[r²SCAN with HSE06 band edges] AlP(110)/TiAl₃ interface (remark: this method failed its lab check): electron barrier height = 0.61 eV, hole barrier height = 1.65 eV
[r²SCAN+rVV10] film of PrScO₃(101) (Pnma) on ZnSb(100) (Pbca): work of separation per unit area = 0.89 J m-2, minimum atom–atom distance between film and substrate = 1.84 Å, interface dipole = -0.97 eV
[r²SCAN+rVV10] film of CuInSe₂(110) (I-42d) on AlInP₂(100) (P-4m2) [zincblende (110)]: work of separation per unit interface area = 1.64 J m-2, d_min across the interface = 2.23 Å, interface dipole = -0.08 eV
[r²SCAN+rVV10 with HSE06 band edges] Cu₂MgSiS₄(010) (Pmn2₁) covered by NaMgAs(001) (P4/nmm): valence-band offset (film minus the substrate) = 1.75 eV, conduction-band offset (film minus the substrate) = 0.40 eV
[r²SCAN+rVV10 with dielectric-dependent hybrid r²SCAN band edges] CdSnP₂(100) (I-42d) covered by CuAlTe₂(001) (I-42d), coincidence cell 2 (remark: not checked against measurements): valence-band offset (film minus the substrate) = 0.65 eV, conduction-band offset (film minus the substrate) = 1.59 eV
[DFT (r2SCAN)] crystalline Ta₃Pb gate on a-Al₂O₃, with 7 interfacial O atoms per nm² (remark: a learned potential made the glass): vacuum work function of the separated metal slab = 4.524 eV, unrelaxed Wad = 1.762 J m-2
[r²SCAN+rVV10] film of Ag₃Sn(100) (Pmmn) on BaBiO₃(001) (C2/m): minimum atom–atom distance between film and substrate = 2.00 Å, interface dipole = 1.13 eV
[r²SCAN+rVV10 with HSE06 band edges] Pb(001) deposited on SiC(110) (zinc blende structure): electron barrier height = 0.56 eV
[r²SCAN+rVV10 with HSE06 band edges] I41/amd BaCu2O2(001) on I-42d ZnSnAs2(100): valence-band offset (film minus the substrate) = -0.79 eV, conduction-band offset (film minus the substrate) = 1.15 eV
[r²SCAN+rVV10 with HSE06 band edges] TaN(11-20) (P-62m) deposited on GeTe(100) (Fm-3m) (remark: this method failed a lab check: a barrier's change between two metals on one substrate): electron barrier height = 0.68 eV, hole barrier height = -0.39 eV
[HSE06 + SOC] InₓAl₁₋ₓP (x = 0.625)–Al₀.₆₈₇₅Ga₀.₃₁₂₅As₀.₅₆₂₅P₀.₄₃₇₅ heterointerface (substrate: GaAs(001)): conduction-band offset (second layer minus the first layer) = -0.181 eV, valence-band offset (first layer minus the second layer) = -0.116 eV, calculated bandgap of the first layer = 2.185 eV, calculated bandgap of the second layer = 1.888 eV
[HSE06 + SOC] GaAs₁₋ₓSbₓ (x = 0.6875)–InₓGa₁₋ₓAs (x = 0.4375) heterointerface (substrate: InP(001)): conduction-band offset (second layer minus the first layer) = -0.564 eV, valence-band offset (first layer minus the second layer) = 0.540 eV, calculated bandgap of the first layer = 0.652 eV, calculated bandgap of the second layer = 0.627 eV